Simulation summary

Calculations on a Zn atom (neighbours O at 1.88, 1.91 and 1.93 Å; nearest metal In at 3.02 Å) in amorphous 3:1:1 indium-gallium-zinc oxide (sample 6, generated by quenching, no defect introduced) with r2SCAN meta-GGA (remark: not checked against measurements; a learned potential made the glass) yield an initial-state Zn 1s core-level binding energy shift relative to the Zn average in the defect-free film of 0.96 eV.

With r2SCAN+rVV10, we obtain for one Ag atom on free-standing monolayer h-BN with a four-atom hole (one N and its three neighbours) whose 6 rim atoms each carry one H (where it lands) a shortest Ag-H distance of 2.64 Å.

With r2SCAN meta-GGA, we obtain for Ga on the Si site paired with F at an interstitial site in 4H-CSi (4H polytype, charge 0, on the Si site with 4 C at 1.89 to 1.90 Å, atom: F with 1 C at 1.47 Å and 1 Ga at 1.83 Å, part of the defect) a ground-state partial charge on fluorine from Bader analysis of -0.72 e.

With PBEsol on HSE06 geometries, we obtain for F on O's site next to Y on Hf's site in HfO2 (Pca21) (charge -1, spin 1/2, on the O site with 3 Hf at a mean 2.10 Å, about C1 symmetry, nucleus: O with 4 Hf at 2.12 to 2.21 Å, 2.13 Å from the atom with the most spin) (remark: this charge is never the stable one; the electron may be partly the host's own) a ¹⁷O A_iso of -5.85 MHz, a ¹⁷O dipolar hyperfine coupling T (A∥ = a_iso + 2T) of -6.61 MHz, a ¹⁷O quadrupole coupling constant of 0.82 MHz and a spin-up minus spin-down electron count in the atom's Voronoi cell of 0.088 electrons.

With r2SCAN+rVV10, we obtain for the etch step (*Ge)2(*GeH)GeBr + HBr(g) → (*Ge)2GeBr2 + *GeH2 (HBr breaking the Ge-Ge dimer bond) on (2×1)-reconstructed Ge(100) surface with each dimer atom capped by a single H (1.28 nm² surface cell) a Ge-Br distance at the transition state (a bond that the reaction forms) of 3.41 Å, a Ge-H distance at the transition state (a bond that the reaction forms) of 1.81 Å, a bromine–hydrogen separation in the transition state for the bond that breaks of 2.06 Å, a scissile Ge–Ge bond length in the transition-state geometry of 3.11 Å and a transition-state imaginary frequency ν‡ (lower limit) of 583 cm-1.

Calculations on the reaction Ta-N + H2 → Ta-H + H-N of one molecule with one Ta-N bond in Ta3N5 in the amorphous state (at one 2.2 Å bond chosen for a low-lying TS, where the attacked Ta has 6 N neighbors and the leaving N has 4 Ta, at 96°, 98° and 160° to the bond) with r2SCAN+rVV10 (remark: a learned potential made the glass; other bonds change too; the attacked bond doesn't fully break) yield a ΔZPE of reaction (vs. free molecule + bare glass) of 0.27 eV.

With DFT (PBEsol), we obtain for the band of the bend of CH bonded to two C and Co (mixed with the C-C stretch of CH bonded to two C and Co; the highest in wavenumber of 6 such; 2 modes per cell) at the reacting site after the step CoCp(CO)2 → Co(C5H5)(CO)* + CO* on adsorbate-free Ru(0001) (cell area 1.0 nm²) (remark: such values missed their lab check in r2SCAN+rVV10; the product may have lower forms) an ω_harm (intensity-weighted mean) of 1397 cm-1.

Calculations on a freestanding (101)-oriented tetragonal ZrO2 (P42/nmc) thin film with a thickness of 6 cation layers (indexed on a 3.6 × 3.6 × 5.2 Å cell, with 2 H2O taken up on each face, doped with 2 N for O and 1 O vacancy per 45 Å² cell, dopants in the second cation layer) with LDA on r2SCAN+rVV10 geometries (remark: the same calculation in r2SCAN+rVV10 missed its lab check; includes a lasting rearrangement of the host) yield an energy of segregation from the center of the slab (negative if exothermic) of -0.616 eV per N.

With r2SCAN meta-GGA, we obtain for a Zn atom (bonded to 4 O; 3.84 Å from the defect) at interstitial H (charge -1; as a hydroxyl; nearest metals Ga at 2.4 Å, Zn at 2.6 Å, In at 3.0 Å, Ga at 3.1 Å and Ga at 3.5 Å) in amorphous 1:2:1 indium-gallium-zinc oxide (remark: such values missed their lab check; a learned potential made the glass; it may ionize in a larger cell; metals trap two of the electrons, and in HSE06 such forms are almost never as stable as charge +1) a C_Q(⁶⁷Zn) of -10.6 MHz and a quadrupolar asymmetry of 0.74.

Calculations on Ti on Al's site in AlSb (F-43m) (charge -1, 2 unpaired electrons, no free-carrier scattering, 1e20 defects/cm³) with r2SCAN + T-matrix and Boltzmann transport (remark: this method missed its lab check on dopants that give free carriers; leaves out scattering by the defect's spin or reorientation) yield a κ_lat at 300 K with the defects modeled as pure mass disorder of 57.7 W/mK.

Calculations on GaAs (F-43m) with Ca on 3.12% of the Ga sites (6.9×10²⁰ cm⁻³) (periodic array of neutral dopants, at the undoped r2SCAN lattice, no spin-orbit coupling) with TASK on r2SCAN geometries (remark: the same calculation in HSE06 missed its lab check) yield a computed doping-induced change in the separation of the host-like conduction and valence band edges of -0.033 eV.

Calculations on a Zn atom (bonded to 4 O; 3.14 Å from the defect) at interstitial H (charge -1; as a hydroxyl; nearest metals Zn at 2.5 Å, Zn at 2.7 Å, Zn at 2.8 Å, Zn at 2.8 Å and Ga at 3.0 Å) in amorphous 1:1:4 indium-gallium-zinc oxide with LAK on r2SCAN geometries (remark: such values missed their lab check; a learned potential made the glass; metals trap two of the electrons, and in HSE06 such forms are almost never as stable as charge +1; the sign means little, as η is near 1) yield a C_Q(⁶⁷Zn) of -13.4 MHz.

With r2SCAN+rVV10, we obtain for the Ir(100) surface carrying 3.4 adsorbed oxygen atoms per nm², with no termination before adsorption (1.18 nm² surface cell) (remark: from a provisional projection) an initial-state average ICOHP of the back bonds to Ir left unbroken, for surface Ir that gains 1 added O neighbors of -1.62 eV and a bond-averaged ICOHP for intact back bonds from surface Ir with 1 added O to neighboring Ir, after modification of -1.45 eV.

With RPBE ΔSCF on r2SCAN+rVV10 geometries, we obtain for a C atom (bonded to H, O and 2 C; C-O 1.44 Å, C-C 1.51 Å; one of 3 alike) of intact adsorbed Ti(OiPr)4 on adsorbate-free Cu(111) (θ = 0.67 nm⁻²) (remark: its lab check passed, but had no case like this) a C 1s binding energy (referenced to the Fermi level, calibrated to one measured line) of 286.39 eV.

Calculations on the band of the C-C stretch of CH3 bonded to C (the highest in wavenumber of 3 such; 3 modes per cell) at the reacting site after the step Si-H* + Hf(NEt2)4 → Si-Hf(NEt2)3* + HNEt2 on (2×1)-reconstructed Si(100) surface with each dimer atom capped by a single H (cell area 1.2 nm²) with DFT (PBEsol) (remark: the product may have lower forms) yield an ω_harm (intensity-weighted mean) of 1039 cm-1.

With PBEsol on r2SCAN+rVV10 geometries, we obtain for a free-standing (-111) film of 6 cation layers cut from monoclinic (P21/c) HfO2 (with 2 H2O taken up on each face, doped with 2 La for Hf and 1 O vacancy per 44 Å² cell, dopants in the outermost cation layer) (remark: not checked against measurements; includes a lasting rearrangement of the host) a dopant solution energy (source: hexagonal La2O3, sink: monoclinic HfO2) of -0.174 eV per La.

Calculations on an O atom (bonded to 3 Ga; 3.14 Å from the defect) at an O vacancy holding two H (charge 0; as two H on metals; the missing O was bonded to 3 Ga; nearest metals Ga at 1.7 Å, Ga at 2.1 Å, Ga at 2.9 Å, Ga at 3.2 Å and Ga at 3.5 Å) in Ga2O3 in the amorphous state with LAK on r2SCAN geometries (remark: such values missed their lab check; a learned potential made the glass) yield a NQCC C_Q for ¹⁷O of -4.76 MHz.

With rev-vdW-DF2, we obtain for the band of the Si-N stretch of NH2 bonded to Si (mixed with the motion of the slab's own bonds; rock of NH2 bonded to Si; 5 modes per cell) at the reacting site after the step N-H* + HfI4 → N-HfI3* + HI on (0001) face of beta-Si3N4 carrying 6.0 NH2 sites and 6.0 NH sites per nm² (cell area 1.5 nm²) (remark: not checked against measurements; the product may have lower forms) an absolute IR intensity A per cell (E-field perpendicular to the surface) of 130 km/mol.

With DFT (PBEsol), we obtain for ordered Pd-for-W substitution (1 per 16 W sites) in W (No. 229) (W15Pd cell in Pm-3m, no net charge, uniaxial-stress tension in [100], other stress components zero) a true stress in tension at 1% strain of 3.34 GPa, a true stress in tension at 2.5% strain of 7.86 GPa, a true stress in tension at 5% strain of 14.3 GPa, a true stress in tension at 7.5% strain of 19.0 GPa, a true stress in tension at 10% strain of 21.4 GPa and a true stress in tension at 12.5% strain of 21.9 GPa.

With TASK on r2SCAN geometries, we obtain for cubic SrTiO3 (Pm-3m) doped with Nb on 3.7% of the Ti sites (6.2×10²⁰ cm⁻³) (neutral dopants in a periodic supercell, undoped r2SCAN lattice parameters, without SOC) (remark: the same calculation in HSE06 missed its lab check; forms that distort the whole host were lower) an E_F − E_V of 2.874 eV, an optical effective mass of electrons m*_opt of 0.726 m_0 and a bare plasma energy of 1.09 eV.

Calculations on amorphous 1:3:6 indium-gallium-zinc oxide (sample 7, generated by quenching, no defect introduced) with LAK ΔSCF on r2SCAN geometries (remark: such values missed their lab check; a learned potential made the glass) yield a shift in the average binding-energy separation (O 1s minus In 3d) with respect to crystalline In2O3 of 0.39 eV, a change in the site-averaged binding-energy spacing ΔE_B(O 1s − Ga 2p) on going from crystalline β-Ga2O3 to the sample of -0.12 eV and a shift in the average binding-energy separation (O 1s minus Zn 2p) with respect to crystalline ZnO of -0.22 eV.

With RPBE on r2SCAN geometries, we obtain for Ir dissolved in N3Nb4 (No. 139) (element-rich limits at μ_i = μ_i(pure element) or where a vacancy formation energy reaches zero, other compounds neglected) (remark: not checked against measurements) an equilibrium activation energy for diffusion by the interstitial mechanism, relative to its most stable site (Nb-rich limit) of 4.49 eV and an equilibrium activation energy for diffusion by the interstitial mechanism, relative to its most stable site (N-rich limit) of 5.87 eV.

With HSE06 hybrid DFT, we obtain for Ni on the In site in Al3As4In (No. 215) (ordered alloy) (remark: less sure for a partly filled d or f shell; this method missed its lab check) a (-/0) defect level above the top of the valence band of 0.41 eV, a (-/0) defect level below the bottom of the conduction band of 1.74 eV, a (2-/-) defect level above the top of the valence band of 1.71 eV and a (2-/-) defect level below the bottom of the conduction band of 0.45 eV.

Calculations on Al on Y's site next to Al on Y's site in cubic Y2O3 (Ia-3) (charge -1, spin 1/2, on the Y site with 6 O at a mean 2.28 Å and the Y site with 6 O at a mean 2.28 Å, about C1 symmetry, nucleus: Al with 4 O at 1.81 to 1.89 Å, part of the defect, 6.27 Å from the atom with the most spin) with HSE06 hybrid DFT (remark: the isotropic part lacks core polarization) yield a smallest-magnitude principal value of the ²⁷Al hyperfine tensor of 0.33 MHz, a ²⁷Al principal hyperfine constant A_ii (middle in magnitude) of 0.34 MHz and a largest-magnitude principal component of A(²⁷Al) of 0.50 MHz.

Calculations on an ordered monolayer of the phosphonic acid C8H19O3P (R-PO(OH)2 → RPO3H* + H*, R = octyl, H* on a surface anion) on clean rutile SnO2 (110) surface (2.33 molecules per square nanometre, with 1 in the computational cell) with r2SCAN+rVV10 on rev-vdW-DF2 geometries (remark: not checked against measurements; sensitive to the slab's thickness; protons moved, so the layer isn't quite the equation's product) yield a grafting energy per molecule from the vapour onto the ungrafted surface (favourable when negative) of -4.80 eV.

Calculations on hydrogen interstitial near the heterointerface of an amorphous HfO2 film on amorphous Al2O3 (site in a-Al2O3 at 1.0 Å from interface no. 1, bound to 1 O in the +1 state and to 1 Al plus 1 Hf in the -1 state) with HSE06 hybrid DFT (remark: one site in one model) yield a net spin polarization N↑ − N↓ in charge state -1 of 0.00 μB, a shortest bond distance from the H atom, to a neighbouring Al, charge state -1 of 1.868 Å and an IAO charge of the H atom, charge state -1 of -0.28 e.

With RPBE//rev-vdW-DF2, we obtain for the surface reaction (CH3)2NNH2(ads) → N(CH3)2(ads) + NH2(ads) on NH-covered Rh(111) (7.9 NH per nm²) (surface cell area 1.01 nm²) (remark: the layer rearranges into a higher form than its reference, and a lower one may exist) an activation energy from the adsorbed reactant of 2.42 eV and a saddle-point energy with respect to the gaseous reactant of 2.45 eV.

With LAK ΔSCF on r2SCAN geometries, we obtain for an O atom (neighbours Zn at 1.96 Å (which has 5 O), In at 2.11 Å (6 O), In at 2.13 Å (3 O); 3.06 Å from the defect) at an O vacancy with one H 3.6 Å away (charge -1; as H on metal; the missing O was bonded to 3 In and 1 Zn; the metals nearest to the vacant site are In at 1.7 Å, In at 2.0 Å, In at 2.3 Å, In at 3.5 Å and In at 3.9 Å) in amorphous 10:1:1 indium-gallium-zinc oxide (remark: not checked against measurements; a learned potential made the glass; it may ionize in a larger cell; metals trap two of the electrons, and in HSE06 such forms are almost never as stable as charge +1; without the cell's charged background, about 0.2 eV higher per unit of positive charge) an oxygen 1s core-level binding energy minus its mean value in the film without defects of -0.36 eV.

With r2SCAN ΔSCF, we obtain for Sn on Si's site next to interstitial Na in α-quartz SiO2 (P3221) (charge +1, atom: O with 1 Si at 1.63 Å, 1 Sn at 1.94 Å and 1 Na at 2.36 Å, 1.9 Å from the defect) (remark: such values missed their lab check) an O 1s binding energy shift with respect to the pristine bulk of 0.61 eV, an initial-state O 1s binding-energy shift with respect to the pristine crystal of 1.22 eV and a final-state contribution to the O 1s core-level shift relative to the perfect crystal of -0.61 eV.

Calculations on one Au adatom on monolayer WSe2 stretched biaxially by 1.5% with transition-state theory on r2SCAN+rVV10 (remark: this method missed its lab check on barriers; the prefactor is assumed, and may be tenfold off; only a scale, as the barrier is under 3 kT) yield an adatom hop rate per path along the easy diffusion direction at 25 °C of 3.3e+12 s⁻¹, an adatom hop rate per path along the easy diffusion direction at 100 °C of 4.7e+12 s⁻¹, an adatom hop rate per path along the easy diffusion direction at 250 °C of 7.6e+12 s⁻¹ and an adatom hop rate per path along the easy diffusion direction at 400 °C of 1.1e+13 s⁻¹.

Calculations on the reaction TiF4* → TiF3* + F* on Al-terminated Al3Ti(110) precovered with 15.0 F per nm² (1.4 nm² cell) with rev-vdW-DF2 (remark: this method missed its lab check on clean surfaces' barriers; the surface itself rearranges; an adsorbed state may be short-lived; the layer has a lower arrangement that the search missed; the layer rearranges into a higher form than its reference, and a lower one may exist; may include a further rebuilding of the surface; a lower path, on which other bonds change too, may exist; only an estimate, as no saddle converged) yield an activation energy from the adsorbed reactant of 2.56 eV.

Calculations on an O atom (neighbours Ga at 1.89 Å (which has 4 O), Zn at 1.91 Å (3 O), Ga at 2.03 Å (3 O); 2.69 Å from the defect) at an O vacancy (charge 0; the missing O was bonded to 2 Ga and 1 Zn; nearest metals Ga at 1.5 Å, Ga at 1.7 Å, Zn at 2.6 Å, Zn at 3.2 Å and Ga at 3.6 Å) in amorphous Ga-Zn mixed oxide with a molar Ga-to-Zn ratio of 2:1 with HSE06 on r2SCAN geometries (remark: such values missed their lab check; a learned potential made the glass) yield a NQCC C_Q for ¹⁷O of 7.01 MHz and a quadrupolar asymmetry of 0.81.